First-principles data

Sc2Sb2S3Te3 (space group #6) by r²SCAN -> computed band gap 0.28 eV